Computed values

formula  symmetry  case  theory  remark  result
Ba2Zr7O16  R-3  Ba vacancy  r2SCAN with HSE06 band edges  -  number of unpaired electrons (q = +3) 1; number of unpaired electrons (q = +1) 1; number of unpaired electrons (q = 0) 0.00; number of unpaired electrons (q = -2) 0.00
Mg3Rb4H10  No. 64  H interstitial (H_i)  HSE06  -  ε(+1/-1) − Ev 2.71 eV; Ec − ε(+1/-1) 1.75 eV
Zn6La2Ge3  No. 189  dilute C substituting for Ge (C_Ge)  r²SCAN  with a chemical potential of -0.32 eV for the replaced atom  solution energy relative to the elemental solute 2.64 eV
Ga3InN4  No. 156  Ni substituting for Ga (Ni_Ga), site 1b at 1/3 2/3 0.26  r2SCAN with HSE06 band edges  further charges may be stable  ZPL (h⁺ capture at q = -1) 1.38 eV; dFC (hole capture, initial charge state -1) 0.31 eV; mean phonon energy ħω for hole capture at q = -1 59 meV; lower bound on the HR factor for hole capture at charge -1 5.3; classical barrier height Eb for nonradiative h⁺ capture at q = -1 0.92 eV; free-to-bound emission peak (radiative hole capture, initial q = -1) 1.07 eV